With rev-vdW-DF2, we obtain for Ag incorporated at one Ru lattice site in the surface plane of RuAl(110) with mixed Al–Ru termination a height of the silver atom over the uppermost atoms of the pristine surface of 0.19 Å, an Ag displacement from the ideal lattice site of 0.21 Å, a nearest-neighbor Ag–Al distance of 2.67 Å, a nearest-neighbor Ag–Ru distance of 2.99 Å, a Bader net atomic charge Q(Ag) of -0.78 e and a maximum host-atom displacement of 0.11 Å.